crystal; space group; method; bulk modulus K [GPa]
CaF₆Mn; Fm3̄m; PET-OMat-S (machine-learned potential); 60
Ga2SeSTe; Cc; r2SCAN; 30
Hf₅Zn₃; P4/mmm; MACE-MPA-0 (machine-learned potential); 113
VMoC; P3m1; HSE06; 279
AgITe; C2/m; PBEsol; 25
MgTiZn; P4/nmm; PET-MAD-S 1.6 (machine-learned potential); 65
Co₅Ge₄Pt₃; Pm; PET-OMat-S (machine-learned potential); 174
Ni3RhAl8; Pm-3m; MACE-MPA-0 (machine-learned potential); 103
CdCl₆SbTl; P312; PET-OMat-S (machine-learned potential); 15
BaGeP₂; I4̄2d; SOGGA11; 44
Rh3Ni; Pmmm; PET-OMat-S (machine-learned potential); 232
AlO₃Si; P3̄1m; SevenNet-l3i5 (machine-learned potential); 120
C₂SSeTi₄; P6̄m2; PET-OMat-S (machine-learned potential); 169
In₂P₂Sr; C2/m; PET-MAD-S 1.6 (machine-learned potential); 54
Sb₂Te₅; C2/m; rVV10; 16
ordered InSe₀.₅S₀.₅; P6̄m2; SevenNet-l3i5+D3(BJ) (machine-learned potential); 34
Au₆Ba₂In₃Tl₃; Pm; PBEsol; 65
AsAu₄Ba₂P₃Sr₂; C2; PET-MAD-S 1.6 (machine-learned potential); 63
Ca₂CuGe₄Zn₁₁; I4/mmm; PET-OMat-S (machine-learned potential); 65
Cu₅HfSc₄; P4/mmm; PET-OMAD-S (machine-learned potential); 95
AlInO₂Sr₆; Fm3̄m; SevenNet-l3i5 (machine-learned potential); 38
Co₃Fe₃NiPt; C2/m; EAM (force field); 166
Co₂P₂Ti; P3̄m1; PET-OMat-S (machine-learned potential); 171
ordered Tl₂S₀.₅Te₀.₅; P1̄; r2SCAN; 17
Al₄Ir₂LaPd; R3̄m; PBEsol; 120
Nb7C3N4; P-6m2; PBEsol; 314
MgYAu2; P4/mmm; PBEsol; 89
Ge₃La₃Pd; Imm2; PBEsol; 71
Co₃Ir₃W₂; P6̄m2; PET-OMat-S (machine-learned potential); 297
As₄CoIr₃Ti₄; P4̄3m; PBEsol; 184
Al₅As₃Se₃; Pmm2; PBEsol; 48
Ag₂I₄Te; I4/m; PBEsol; 12